At the r2SCAN meta-GGA level, orthorhombic MoMnP (Pnma, orthorhombic) shows a ΔEf of -0.50 eV per atom.